Computed values

| Compound | Space group | Case | Theory | Remark | Result |
|---|---|---|---|---|---|
| an N vacancy near the interface of Al2O3 on GaN(0001) | - | 6.1 Å into the GaN from interface 2, the N face, (000-1), of GaN against Al2O3, total charge +2, reaction: H in the N vacancy → the vacancy + H on a nearby anion | HISS + transition-state theory with a kT/h prefactor | one path at one site in one model; the products have a lower arrangement; not checked against measurements | log10 of the ZPE-corrected reverse rate constant in s⁻¹ at 125 °C 1.2; log10 of the ZPE-corrected reverse rate constant in s⁻¹ at 400 °C 6.2 |
| solid Y(ptac)3(bipy) | - | molecular crystal, space group P-1, Z = 2 in the primitive cell, hypothetical structure based on the Er analogue | r2SCAN+rVV10//rev-vdW-DF2 | the same calculation in rev-vdW-DF2 missed its lab check on differences between like compounds | electronic sublimation energy (no vibrational corrections) 226.5 kJ mol⁻¹; ΔH_sub(298 K) estimated as ΔE_static − 2RT 221.6 kJ mol⁻¹ |
| clean β-Si3N4(10-10) slab | - | Cl atom (bonded to Si of the surface) of reacted BCl3 (split into BCl2 (on N) and Cl (on Si)), adsorbed at a surface density of 0.76 × 10¹⁴ per cm² | r2SCAN ΔSCF on r2SCAN+rVV10 geometries | not checked against measurements; other products may be lower | Cl 2p3/2 BE shift (reference: Cl attached to B in BCl3 vapor) -1.59 eV; Cl 2p3/2 binding-energy shift excluding final-state relaxation, relative to Cl bound to B in gaseous BCl3 -0.29 eV; final-state contribution to the Cl 2p3/2 core-level shift relative to Cl bonded to B in gas-phase BCl3 -1.30 eV |
| amorphous HfO2 between W(110) electrodes with 6.2 more O per nm² | - | O atom (bonded to 1 Al at 1.82 Å, 1 Hf at 2.05 Å and 1 W at 2.12 Å; bonded to the added Al; 1.3 Å outside the electrode's outer plane) at Al on W's site (in the electrode's outer plane) in a stack | r2SCAN ΔSCF | atoms' shifts narrowly missed their lab check; one small model of the interface; the stack has a lower, rebuilt form; the oxide's binding energies are probably too high | O 1s XPS peak position in binding energy (EF = 0, calibrated to one measured peak) 530.53 eV |
| clean (111)B surface of InAs with 2×2 reconstruction | - | reaction AsH3(g) → AsH2* + H* (dissociative adsorption) at two atoms of one trimer (bare As and bare As), slab model with a 1.92 nm² lateral cell | transition-state theory on RPBE//r2SCAN+rVV10 | r2SCAN+rVV10 missed its lab check on barriers | log₁₀ of the rate of crossing the barrier from the gas, per free site, in s⁻¹, at p = 1 Torr and T = 400 °C -10.1; log₁₀ of the rate of crossing the barrier from the gas, per free site, in s⁻¹, at p = 1 Torr and T = 550 °C -7.6; log₁₀ of the rate of crossing the barrier from the gas, per free site, in s⁻¹, at p = 1 Torr and T = 700 °C -5.8 |
| CCHCH2CCCHCHC* dissociation into CCH2CHC* and CCHCHC* on O-precovered Rh(211) (5.6 O/nm²) | - | slab area 1.07 × 10⁻¹⁴ cm² per cell | harmonic transition-state theory on optB88-vdW//rev-vdW-DF2 | the same calculation in rev-vdW-DF2 missed its lab check on clean surfaces' barriers; the layer rearranges into a higher form than its reference, and a lower one may exist; the barrier may be too high, as the path starts above the reactants' lowest state; the saddle has no imaginary mode on a rigid slab; the surface itself rearranges; the search may have missed a lower arrangement of the layer | log10 of the backward rate constant in site⁻¹ s⁻¹ at 300 °C and unit coverages 0.1 |
| rhombohedral LaAlO3 | #167 | Si_Al-v_La pair, charge -2, atom: Si with 6 O at 1.79 to 1.85 Å, part of the defect | r²SCAN | - | ground-state Bader charge of Si 3.22 e |
| (2×2) phase of fcc-site O on Ir(111) at 1/4 ML coverage | - | Cl atom (bonded to Ga, and to Ir of the surface) of intact adsorbed GaCl3, adsorbed at a surface density of 0.98 × 10¹⁴ per cm² | r2SCAN ΔSCF on r2SCAN+rVV10 geometries | its lab check passed, but had no case like this; at best metastable, as a reacted form is lower | Cl 2p3/2 core-level binding energy (CLBE, Fermi-level reference, aligned to one measured peak) 198.51 eV |